First-principles data

Calculations on intermediate 2 for H2O2 oxidation of the Ge-Si bond of Ge(SiH3)2(OH)-SiH3 (SiGe cluster model) in aqueous solution (3 further explicit waters, etchant at 1 mol/L, multistep oxidation; at this point: with the bond whole) with B3LYP-D4/C-PCM yield a distance between the central Ge and the leaving Si of 2.958 Å.